| Crystal | Symmetry | Theory | Result |
|---|---|---|---|
| SrCo2Ga2 | Fddd | r²SCAN | occupation n_3d per Co atom 7.9; occupied Co 3d band centre relative to EF -1.75 eV; occupation n_4s per Ga atom 1.4; occupied Ga 4s band centre relative to EF -6.46 eV; occupation n_4p per Ga atom 2.5; occupied Ga 4p band centre relative to EF -2.37 eV |
| wurtzite InSb | P6₃mc | r²SCAN+rVV10 | occupation n_5s per In atom 1.1; mean energy of the filled indium 5s states measured from the valence band edge -6.02 eV; occupation n_5p per In atom 1.8; occupation n_5s per Sb atom 1.5; mean energy of the filled antimony 5s states measured from the valence band edge -9.43 eV; occupation n_5p per Sb atom 3.5 |
| CaLaMg14 | P-6m2 | r²SCAN | occupation n_5d per La atom 3.8; occupied La 5d band centre relative to EF -1.23 eV; occupation n_4f per La atom 0.1; occupied La 4f band centre relative to EF -0.92 eV |
| γ-brass Ag₉In₄ | - | r²SCAN | occupation n_4d per Ag atom 9.8; occupied Ag 4d band centre relative to EF -5.16 eV; occupation n_5s per In atom 1.4; occupied In 5s band centre relative to EF -5.82 eV; occupation n_5p per In atom 2.5; occupied In 5p band centre relative to EF -3.25 eV |